At the HSE06+D3 level, BiS₂ (C2/m) shows a mean distance from the Bi site to its first shell of neighbours of 2.543 Å.